Calculated properties

Compound & Case & Theory & Remark & Core-level C 1s binding energy (from the vacuum level of the adsorbate-free surface, calibrated to one measured line) [eV] \\
\hline
SiO$_{2}$(101) (α-cristobalite, single SiOH: 4.9 nm⁻²) & C atom (in C4H10AlO4; bonded to 3 H and C; one of 2 alike) of the adsorbed product of the step O-AlMe(OiPr)* + O3 → O-Al(OiPr)(CH2-OOOH)* (earlier: AlMe2(OiPr) monomer binds at O-H and loses Me as CH4), coverage 0.61 per nm² & r2SCAN ΔSCF on r2SCAN+rVV10 geometries & its lab check passed, but had no case like this; the product may have lower forms & 289.97 \\